DD-PBE0 on HSE06 geometries gives hafnium substituting for lanthanum complexed with nitrogen substituting for oxygen in hexagonal lanthana (charge +1, spin 1/2, on the O site with 6 La at a mean 2.73 Å, about C1 symmetry, nucleus: La with 6 O at 2.36 to 2.71 Å and 1 N at 2.75 Å, 2.75 Å from the atom with the most spin) (remark: this charge is never the stable one; the isotropic part lacks core polarization) an isotropic ¹³⁹La hyperfine coupling a of -11.8 MHz and an axial ¹³⁹La hyperfine coupling b (A∥ = a + 2b) of 1.74 MHz. DD-PBE0 on HSE06 geometries predicts that lanthanum substituting for hafnium complexed with tantalum substituting for hafnium in hafnia (Pca21) (charge -3, spin 1/2, about C1 symmetry, nucleus: La with 8 O at 2.23 to 2.57 Å, part of the defect, 3.59 Å from the atom with the most spin) (remark: hardly checked against measurements for such a metal; the electron may be partly the host's own; the isotropic part lacks core polarization) has an isotropic ¹³⁹La hyperfine coupling a of 0.67 MHz and an axial ¹³⁹La hyperfine coupling b (A∥ = a + 2b) of 0.58 MHz. r²SCAN on HSE06 geometries predicts that lanthanum substituting for zirconium complexed with a hydrogen interstitial defect in zircon-type ZrSiO4 (charge -1, spin 1/2, about C1 symmetry, nucleus: La with 8 O at 2.31 to 2.57 Å, part of the defect, 3.74 Å from the atom with the most spin) (remark: hardly checked against measurements for such a metal; this charge is never the stable one; the isotropic part lacks core polarization) has an isotropic ¹³⁹La hyperfine coupling a of -0.68 MHz and an axial ¹³⁹La hyperfine coupling b (A∥ = a + 2b) of 0.27 MHz. r²SCAN on HSE06 geometries gives carbon substituting for oxygen complexed with lanthanum substituting for zirconium in monoclinic zirconium dioxide (P21/c) (charge 0, spin 1/2, on the O site with 4 Zr at a mean 2.21 Å, about C1 symmetry, nucleus: La with 6 O at 2.25 to 2.46 Å and 1 C at 2.57 Å, part of the defect, 2.57 Å from the atom with the most spin) (remark: the isotropic part lacks core polarization) an isotropic ¹³⁹La hyperfine coupling a of 6.93 MHz and an axial ¹³⁹La hyperfine coupling b (A∥ = a + 2b) of 17.9 MHz.